Simulation summary

* bare Cu(100), bis(ethylcyclopentadienyl)ruthenium adsorbed on a full inhibitor layer of aniline (bound by aniline → C6H6N* + ½ H2; 3.9 per nm²), 1.01 nm² cell: transition-state theory on optB88-vdW//r2SCAN+rVV10 (remark: not checked against measurements; crowded by its periodic images; with estimated vibrations) Arrhenius activation energy of molecular desorption (250 °C) 0.97 eV, log10 of the rate constant of molecular desorption in s⁻¹ (150 °C) 6.6, log10 of the rate constant of molecular desorption in s⁻¹ (250 °C) 8.9, log10 of the rate constant of molecular desorption in s⁻¹ (350 °C) 10.4
* amorphous HfO2 with 6.7 OH per nm², reaction O-H* + ZnEt2 → O-ZnEt* + C2H6 (ZnEt2 = diethylzinc) at a full inhibitor layer of butanethiol (bound by BuSH + OH* → C4H9S* + H2O; 3.3 per nm²), 1.19 nm² cell, gas at 10 Pa: transition-state theory on ωB97M-V//r2SCAN+rVV10 (remark: not checked against measurements; one patch of a glass that a learned potential made; with estimated vibrations) log10 of the net rate per site in s⁻¹, ignoring competing reactions (150 °C) 1.3, log10 of the net rate per site in s⁻¹, ignoring competing reactions (250 °C) 0.8, log10 of the net rate per site in s⁻¹, ignoring competing reactions (350 °C) 0.5
* amorphous WO3 with 4.1 OH per nm² (a model of tungsten's native oxide), carrying the product of Mo(C6H6)2 → Mo(C6H6)* + C6H6, H2 adsorbed, 1.46 nm² cell: r2SCAN+rVV10 (remark: one patch of a glass that a learned potential made; the precursor's own reaction is doubtful) change in the cell's dipole moment on adsorption (positive if its positive end points outward) -0.01 e Å, zero-point correction to the adsorption energy 0.06 eV, harmonic entropy of adsorption (250 °C, 1 bar) -80 J/(mol K)
* amorphous SiO₂ surface with an OH density of 4.1 nm⁻², MoCl5 adsorbed on a full inhibitor layer of benzoic acid (bound by PhCOOH + OH* → C7H5O2* + H2O; 3.4 per nm²), less one molecule per cell,, 1.45 nm² cell: transition-state theory on r2SCAN+rVV10 (remark: not checked against measurements; one patch of a glass that a learned potential made; the slab has a lower form; with estimated vibrations) Arrhenius activation energy of molecular desorption (400 °C) 1.29 eV, log10 of the prefactor of molecular desorption in s⁻¹ (400 °C) 18.4, log10 of the rate constant of molecular desorption in s⁻¹ (250 °C) 6.0, log10 of the rate constant of molecular desorption in s⁻¹ (400 °C) 8.8, log10 of the rate constant of molecular desorption in s⁻¹ (550 °C) 10.5
* clean Mo(110), reaction [C4H9S]* + ZnEt2 → Et* + [C4H9S]ZnEt* (ZnEt2 = diethylzinc) at a full inhibitor layer of butanethiol (bound by BuSH → C4H9S* + ½ H2; 5.9 per nm²), less one molecule per cell,, 1.54 nm² cell: optB88-vdW//r2SCAN+rVV10 (remark: not checked against measurements) reaction energy (from the separated reactants to the adsorbed products) -0.31 eV
* bare Ru(0001), reaction [C6H17N2Si]* + HfCp2Me2 → Me* + [C6H17N2Si]Hf(C5H5)2Me* (HfCp2Me2 = bis(cyclopentadienyl)dimethylhafnium) at a full inhibitor layer of bis(dimethylamino)dimethylsilane (bound by SiMe2(NMe2)2 → SiC6H17N2* + ½ H2; 1.9 per nm²), 1.57 nm² cell, gas at 10 Pa: transition-state theory on rev-vdW-DF2//r2SCAN+rVV10 (remark: not checked against measurements; an unconfirmed saddle; with estimated vibrations) log10 of the rate constant of the reaction from the adsorbed state in s⁻¹ (250 °C) -10.0
* clean W(110), reaction SiH3(NSi2H6) → SiH3* + NSi2H6* at a full inhibitor layer of butanethiol (bound by BuSH → C4H9S* + ½ H2; 6.1 per nm²), less one molecule per cell,, 1.48 nm² cell: optB88-vdW//r2SCAN+rVV10 (remark: not checked against measurements; other bonds change too; the inhibitors move aside, over an unknown barrier; the reference layer relaxed to a lower form; the top may be a constrained point on the way into the layer) transition-state energy (relative to the separated reactants) 0.21 eV, shift of the transition-state energy by the inhibitor (inhibited less uninhibited surface, each at its best site) 5.06 eV
* amorphous Al2O3 with 7.2 OH per nm², reaction O-H* + InCp → O-In* + CpH (InCp = (cyclopentadienyl)indium) at a full inhibitor layer of aniline (bound by aniline + OH* → C6H6N* + H2O; 4.5 per nm²), less one molecule per cell,, 1.11 nm² cell, gas at 10 Pa: transition-state theory on rev-vdW-DF2//r2SCAN+rVV10 (remark: not checked against measurements; one patch of a glass that a learned potential made; the slab has a lower form; with estimated vibrations) Arrhenius activation energy of the reaction from the adsorbed state (250 °C) 0.87 eV, log10 of the rate constant of the reaction from the adsorbed state in s⁻¹ (250 °C) 3.9, log10 of the reverse rate constant in s⁻¹ (250 °C) 0.7, log10 of the reaction probability per collision (250 °C) -9.5
* bare TiN(100), reaction Ru(cymene)(chd) → Ru(cymene)* + chd* (Ru(cymene)(chd) = (1,3-cyclohexadiene)(p-cymene)ruthenium) at a full inhibitor layer of acetic acid (bound by AcOH → C2H3O2* + ½ H2; 5.6 per nm²), less one molecule per cell,, 1.78 nm² cell: optB88-vdW//r2SCAN+rVV10 (remark: not checked against measurements; from a constrained structure, not a true saddle) transition-state energy (relative to the separated reactants) 4.00 eV, activation barrier (from the adsorbed state) 5.27 eV
* bare c-TaN(100) (distorted), tetrakis(dimethylamido)hafnium adsorbed on a full inhibitor layer of aniline (bound by aniline → C6H6N* + ½ H2; 3.9 per nm²), 1.54 nm² cell: r2SCAN+rVV10 (remark: its electronic state is in doubt; the ideal slab's distortion is peculiar to this cell) shortest distance from the molecule's Hf to an inhibitor's H 3.29 Å, height of the precursor's Hf above the undisturbed layer's top heavy atom 3.1 Å, net Bader charge of the adsorbed molecule 0.00 e
* (0001) surface of β-Si₃N₄ bearing 6.0 chlorine atoms and 6.0 NH groups per square nanometer, MoCl5 adsorbed, 1.50 nm² cell: transition-state theory on HSE06-D3(BJ)//r2SCAN+rVV10 (remark: not checked against measurements) log10 of the rate constant of molecular desorption in s⁻¹ (150 °C) 11.7, log10 of the rate constant of molecular desorption in s⁻¹ (250 °C) 12.6
* monoclinic ZrO₂(1̄11), hydroxylated (4.5 bridging OH per nm²), reaction [C4H8O]H* + MoCl5 → [C4H8O]MoCl4* + HCl at a full inhibitor layer of butanal (bound by butanal + H* → C4H9O*; 3.0 per nm²), less one molecule per cell,, 1.33 nm² cell, gas at 10 Pa: transition-state theory on optB88-vdW//r2SCAN+rVV10 (remark: not checked against measurements; other bonds change too; with estimated vibrations) log10 of the net rate per site in s⁻¹, ignoring competing reactions (250 °C) 4.1, log10 of the net rate per site in s⁻¹, ignoring competing reactions (400 °C) 4.1, log10 of the net rate per site in s⁻¹, ignoring competing reactions (550 °C) 4.0